Calculated properties

BiSb$_3$Se$_3$ (#166) by optB88-vdW (remark: doubtful: it includes the strain energy of another functional's geometry) -> formation enthalpy -0.24 eV per atom
Sr$_2$PdAg (#123) by MACE-MPA-0 (machine-learned potential) -> volume per atom 28.3 Å^3/atom
Sr$_3$MgO$_4$ (#221) by MACE-MPA-0 (machine-learned potential) -> formation enthalpy -2.65 eV per atom
Cs$_2$PuCl$_6$ (#164) by PBEsol+SOC -> net magnetic moment μ 0.41 μB per atom